- Si self-diffusion along the Σ11 (113)[1-10] symmetric tilt grain boundary in diamond-cubic Si, charge 0: HSE (remark: not checked against measurements; not relaxed in its magnetic state) vacancy formation energy E<sub>v</sub>^f (Si) 3.44 eV